1. Ta2Si3N6 (space group R-3m): DFT (r2SCAN) shear modulus G 95 GPa, modulus of elasticity 227 GPa